Crystal; Space group; Case; Theory; Remark; Result
Cu2AlBS4; C2; -; hybrid DFT (HSE06); -; "unit-cell parameter a 7.303 Å; lattice parameter b 9.795 Å; cell parameter along the c axis 5.166 Å; crystal density 3.726 g/cm3; mean distance to the closest neighbouring atom 2.072 Å"
PdPtSe2O6; P-1; -; rMGGAC; -; theoretical energy band gap 1.5 eV
Ag8Ge; I4/mmm; -; GFN1-xTB (tight binding); -; atomic volume 19 A^3/atom
Sc4As2Se3; C2/m; -; SevenNet-0 (machine-learned potential); without LO-TO splitting; maximum zone-center phonon frequency (no LO-TO splitting) 259 1/cm
Be2Zn5S7; R3m; -; hybrid DFT (HSE06); -; "unit-cell parameter a 3.719 Å; cell parameter along the c axis 64.33 Å; crystal density 3.681 g/cm3; mean distance to the closest neighbouring atom 2.246 Å; min. S–1NN distance 2.093 Å; longest S bond length in the first coordination shell 2.340 Å"
YCr2Si2; I4/mmm; (001)-plane biaxial strain: +1%; PET-OMat-S (machine-learned potential); -; "strain energy 1.290 meV per atom; mean in-plane stress (negative in compression) 1.278 GPa"
AuAsS; Pca21; (001)-plane biaxial strain: +1.5%; HSE06+D3; -; "unit-cell parameter a 8.156 Å; lattice parameter b 5.887 Å; cell parameter along the c axis 5.616 Å; crystal density 7.487 g/cm3; mean distance to the closest neighbouring atom 2.310 Å; min. As–1NN distance 2.259 Å"
C7H6N4Te3; P-1; -; HSE06+D3; -; electron band mass 1.05 m0
C18H16N2O4; P-1; (100)-plane biaxial strain: -2%; HSE06+D3; -; longest C bond length in the first coordination shell 1.474 Å
TiCr2Co9; P4/mmm; -; DFT (r2SCAN); -; "crystal density 9.005 g/cm3; mean distance to the closest neighbouring atom 2.404 Å; unit-cell parameter a 3.471 Å; cell parameter along the c axis 10.44 Å; average of the 12 shortest interatomic distances from the Co site 2.457 Å"
Zr8SiC3; R-3m; -; SevenNet-l3i5 (machine-learned potential); -; ΔEf -0.6 eV/atom
Sr2PtCd3Ga4; P-4m2; -; hybrid DFT (HSE06); -; mean density of states in a window of roughly ±0.2 eV centred on EF 0.383 states/eV per atom
FeRhO4; I41md; -; DFT (LDA); -; net magnetization 0.0 μB per atom
ZrTa7; P4/mmm; -; GAM; -; theoretical energy band gap 0.0 eV
TiCuPt3Al; Amm2; -; MACE-MPA-0 (machine-learned potential); -; atomic volume 15 A^3/atom
CaSi2; P4332; -; DFT (r2SCAN); -; lowest optical phonon frequency at Γ (imaginary shown as negative) 74.30 1/cm